Task: estimate the HSE06 result for a (11-20)-oriented Rb4BeP2 surface in R-3m, no. 166 (5.7 Å thick film).
Answer: mean nearest-neighbour distance 2.672 Å, film thickness (nucleus to nucleus) 3.791 Å and minimum atomic pair distance r_min 1.984 Å